Compound & Space group & System & observed & Functional & E$_{form}$ [eV atom⁻¹] \\
\hline
Al2 Cl2 Pt1 & P$\bar{3}$m1, No. 164 & - & - & r2SCAN+rVV10 & -1.06 \\
cesium aluminate & Fd$\bar{3}$m, No. 227 & without spin polarization & - & PBE & -2.49 \\
MnI2·2H2O & C2/m & - & MnI2(H2O)2 (phase not stated): formation enthalpy -194.5 kcal/mol (298 K) & r2SCAN+rVV10 & -0.99 \\
B2 Ir1 Ta1 & Pnma, No. 62 & - & - & PBE & -0.48 \\
Hf1 Pb2 Se4 & Pbam, No. 55 & - & - & HSE06+D3 & -0.96 \\
Al1 Cs1 O4 Ti1 & C2/m, No. 12 & - & - & r2SCAN+rVV10 & -3.09 \\
K1 O3 Ru1 & R$\bar{3}$, No. 148 & - & - & r2SCAN & -1.35 \\
Al5 Pr1 Pt2 & Immm, No. 71 & - & - & r2SCAN & -0.95 \\
Mn1 O4 Os1 & P2$_{1}$/c, No. 14 & - & - & r2SCAN & -1.55 \\
Cl1 Ir1 Te1 & C2/m, No. 12 & - & - & r2SCAN+rVV10 & -0.45 \\
Gd1 Li1 Sn1 & P$\bar{6}$2m, No. 189 & - & - & r2SCAN & -0.72 \\
Mn3 O2 Sb2 Sr2 & I4/mmm, No. 139 & - & - & r2SCAN & -1.50 \\
(C2H2NCl3)(Cl2) & P-1 & - & - & r2SCAN+D4 & -0.17 \\
Nb7 Sb1 & Im$\bar{3}$m, No. 229 & - & - & PBE & -0.09 \\
Ba4 F5 N1 & P2/m, No. 10 & - & - & HSE06 & -3.08 \\
Ca4 Fe2 Hg3 O10 & R$\bar{3}$m, No. 166 & - & - & r2SCAN+U & -2.04 \\
CaCo2RuB2 & Cmmm & - & - & r2SCAN & -0.23 \\
MnO3Cl & Cmc21 & - & - & PBE & -0.99 \\
niobium diiodide & F$\bar{4}$3m, No. 216 & - & - & r2SCAN+rVV10 & -0.49 \\
Cl3 O1 S1 & P1, No. 1 & - & - & r2SCAN+D4 & -0.55 \\
F6 Rb2 Re1 & Fm$\bar{3}$m, No. 225 & - & - & r2SCAN+rVV10 & -2.78 \\
B3 Hf1 Ni3 Rh3 & P6$_{3}$mc, No. 186 & - & - & r2SCAN & -0.49 \\
Hg1 In2 Te4 & C2/m, No. 12 & - & - & r2SCAN+rVV10 & -0.32 \\
Cu3Sn & P63/mmc & - & Cu3Sn (orthorhombic Cu3Ti type, Pmmn): formation enthalpy -32.8 kJ/mol & r2SCAN & 0.03 \\